Computed values

rev-vdW-DF2 predicts that stepped Rh(211) with one Rh atom at a depth of 2.2 Å replaced by Cl (chlorine relaxes away from the ideal site) (remark: this method missed its lab check on pure metals; metastable, as the impurity lies over 1 eV lower away from the site) has an E_sub (Cl from HCl(g) − ½H2(g), Rh to Rh(s)) of 2.92 eV and a solute segregation energy (zero at the corresponding site 4.5 Å deep, negative where this site is more stable) of -0.52 eV.
rev-vdW-DF2 gives Ag substituting for one Si atom in the top layer of the Ni/Si-terminated NiSi(111) surface (b < a < c setting) (remark: this method missed its lab check on pure metals) an Ag-for-Si substitution energy vs. solid silver and silicon of 0.79 eV and a solute segregation energy (zero at the corresponding site 4.9 Å deep, negative where this site is more stable) of -1.08 eV.